Simulation summary

| Compound | Space group | Case | Theory | Remark | Calculated bandgap [eV] |
|---|---|---|---|---|---|
| hexagonal Cu$_6$Pd$_2$BiSb | P-6m2 | using the Cu$_6$In$_2$BiSb cell parameters | PBEsol+DMFT | - | 0.00 |
| monoclinic Y$_5$Mo$_2$O$_{12}$ | C2/m | +3% strain applied along the [100] axis | PBEsol | doubtful: the gap is so narrow that the bands may be crossed or inverted | 0.04 |
| Ir4Al5Ge | Cmmm | - | rMS-RPBEl | - | 0.00 |
| MgMnBr6 | P312 | - | PBEsol+DMFT | - | 0.85 |
| tetragonal Al$_4$BAs$_5$ | I-4m2 | using the Al$_4$BP$_5$ cell parameters | r²SCANh | - | 1.49 |
| trigonal WV$_3$S$_4$Se$_2$Te$_2$ | P3m1 | using the WMo$_3$S$_4$Se$_2$Te$_2$ cell parameters | r²SCAN+D3(BJ) | - | 0.00 |
| C2H7ClN4O5 | P21/c | - | DD-RSH-CAM | - | 9.49 |
| tetragonal Ta$_2$Cr | I4/mmm | - | HSE12 | - | 0.00 |
| tetragonal Al$_2$GeSe | I-42d | (001) plane strained biaxially by -2.4% | PBEsol | - | 0.92 |
| tetragonal La$_2$Pt$_4$InPb$_3$ | P-4m2 | - | r2SCAN | - | 0.00 |
| monoclinic ordered InTe$_{0.25}$S$_{0.75}$ | C2/m | ordered, space group Cm, 50% unlike pairs | B3LYP | - | 2.01 |
| tetragonal CoNi$_6$Sb | P4/mmm | (110) plane strained biaxially by -0.5% | GAM | - | 0.00 |
| monoclinic ordered Rb$_{0.5}$Li$_{0.5}$AgSe | C2/m | - | PBEsol+U | - | 1.96 |
| triclinic C$_4$H$_5$IN$_2$O | P-1 | (010) plane strained biaxially by -3% | N12 | - | 3.40 |
| orthorhombic Co$_2$Ni$_2$Cu$_3$ | Imm2 | pressure: 8 GPa | HISS | - | 0.00 |
| rhombohedral HfWTi$_3$C$_5$ | R3m | pressure: 6 GPa | vdW-DF2 | - | 0.00 |